{"formula": "B2CS", "case": "sheet", "xc": "SevenNet-l3i5 (machine-learned potential)", "highest zone-centre vibration of the computed cell [cm⁻¹]": 816.5}